DFT results

V_O–2H complex near the a-SiO2/a-InGaZnO4 interface in model 2, 0.4 Å into the a-SiO2 from interface 1 by HSE06 (remark: one site in one model; includes a wider rearrangement of the stack; the passivant doesn't stay bonded at the defect; an unsure charge correction; its depth differs with its charge; not checked against measurements) → binding energy relative to 2 separated H interstitials 5.0 Å deep in amorphous SiO2 (positive for binding), with the Fermi level at the a-InGaZnO4 VBM 1.70 eV